Calculated properties

crystal	system	method	remark	energy relative to the polar Pca21 phase [meV per formula unit]
antipolar orthorhombic (Pbca) HfO$_2$ where Ca occupies 3.12% of the cation sites and the O sublattice has 1.56% compensating and 1.56% uncompensated vacancies	σ = 0, single SQS configuration, Hf$_{31}$CaO$_{62}$	r2SCAN meta-GGA	not checked against measurements	-12.6
monoclinic (P21/c) Hf0.5Zr0.5O2 with Pb on 6.25% of the cation sites and compensating vacancies on 3.12% of the O sites	stress-free, one quasi-random Hf15Zr15Pb2O62 cell	r2SCAN+rVV10	not checked against measurements	-14.9
HfO$_2$:Te (6.25 cat%) in the monoclinic P21/c phase	σ = 0, single SQS configuration, Hf$_{30}$Te$_2$O$_{64}$	HSE06 on r2SCAN+rVV10 geometries	not checked against measurements	-74.1
monoclinic (P21/c) HfO2 with Zr on 75% of the cation sites, with the dopants filling adjacent cation planes in turn, normal to the polar phase's c axis	stress-free, Zr24Hf8O64 cell	r2SCAN+rVV10	not checked against measurements	-36.4